Calculated properties

rhombohedral V2NbB6 (R-3m) was studied in DFT-r2SCAN, where its volumetric mass density equals 5.750 g/cm3, its avg. NN distance rNN equals 1.939 Å, its lattice parameter along the a axis equals 5.251 Å, its cell parameter along the c axis equals 9.421 Å, its mean nearest-neighbour (NN) distance of vanadium for a coordination number of 12 equals 2.348 Å and its mean nearest-neighbour (NN) distance of niobium for a coordination number of 12 equals 2.357 Å.

monoclinic ordered Ba0.5Sr0.25Ca0.25Se0.75S0.25 (Pm) was studied in DFT-HSE06, where its volumetric mass density equals 4.423 g/cm3, its avg. NN distance rNN equals 3.091 Å, its lattice parameter along the a axis equals 7.737 Å, its lattice parameter b equals 4.457 Å, its cell parameter along the c axis equals 7.756 Å and its conventional unit-cell parameter β equals 109.5 degrees.